tetragonal TiNaSiSb (No. 129) / r²SCAN+rVV10 / net magnetic moment: 0.0 μB per atom
trigonal TeSe$_2$ (No. 164) / r²SCAN+D4 / density: 5.71 g/cm³ / energy above competing phases: 18 meV/atom